| Formula | Symmetry | System | Functional | Remark | D(E) averaged from about 0.4 eV below to about 0.4 eV above E$_F$ [states/eV per atom] |
|---|---|---|---|---|---|
| MgMo$_2$O$_5$ | Cmcm, #63 | sulfur-for-oxygen substitution (S$_{O}$) (next to 1 Mg and 3 Mo), sublattice concentration 1/30 | DFT (PBEsol) | doubtful: the cells may differ in a second way, such as a distortion that only some of them made, so their differences needn't come from the stated change | 0.372 |